[r²SCAN+U] Cu1 O4 Pr2 (space group Cmce, no. 64): mean Pr Bader volume = 17.0 Å3, mean Cu Bader volume = 8.2 Å3, mean O Bader volume = 12.8 Å3
[r²SCAN+U shifted to the HSE06 gap] Rb3VF6 (space group P-1): refractive index n (λ → ∞) = 1.45, optical dielectric constant = 2.09, n at 589 nm = 1.45, birefringence Δn at long wavelengths = 0.004, birefringence at 589 nm = 0.004, Abbe coefficient = 86
[r2SCAN] Cs2 F7 Hg2 (space group P-1, no. 2): convex hull distance ΔE_hull = 22 meV per atom, energy of cohesion = 2.80 eV/atom, mass density = 5.86 g/cm^3, formation enthalpy with spin-orbit coupling = -2.032 eV/atom
[r2SCAN] B2 Fe1 Mn1 (space group Pmn21, no. 31): mean interband ε″ (800–2500 nm) = 37